DFT results

When HfTi2CN2 (P3m1) (using the HfZr2CN2 cell parameters) is calculated with GGA-PBEsol, the density of electronic states g(E) within roughly 0.2 eV on either side of the Fermi level is 0.427 states/eV per atom.
When Ti2Nb2CN3 (Pmmm) ([010] axis strained uniaxially by -1%) is calculated with optB88-vdW, the density of electronic states g(E) within roughly 0.2 eV on either side of the Fermi level is 0.405 states/eV per atom.
When PtAl3 (R-3m) (using the NiAl3 cell parameters) is calculated with GGA-PBEsol, the density of electronic states g(E) within roughly 0.2 eV on either side of the Fermi level is 0.302 states/eV per atom and the Fermi-surface average of vF is 7.559 10⁵ m/s.
We ran GGA-PBEsol on CoAg3 (Pmm2) ([100] axis strained uniaxially by +3%) and found that its density of electronic states g(E) within roughly 0.2 eV on either side of the Fermi level is 1.042 states/eV per atom, its near-EF spin polarization is -75.01 %, its highest spin moment of any atom is 1.718 Bohr magnetons, its ΔE vs. the undeformed cell is 5.856 meV atom⁻¹ and its tension-positive uniaxial stress is 3.850 GPa.
When Nb2WCN2 (I4mm) is calculated with LDA, the density of electronic states g(E) within roughly 0.2 eV on either side of the Fermi level is 0.432 states/eV per atom.
When a free-standing 2D crystal of GeGa2Te4 (using the GeSb2Te4 cell parameters) is calculated with GGA-PBE, the density of electronic states g(E) within roughly 0.2 eV on either side of the Fermi level is 0.354 states/eV per atom.
When hexagonal close-packed Lu is calculated with GGA-PBE, the density of electronic states g(E) within roughly 0.2 eV on either side of the Fermi level is 1.753 states/eV per atom.
When NbVO4 (Cmmm) is calculated with GGA-PBEsol, the density of electronic states g(E) within roughly 0.2 eV on either side of the Fermi level is 0.564 states/eV per atom, the near-EF spin polarization is 82.64 % and the highest spin moment of any atom is 1.483 Bohr magnetons.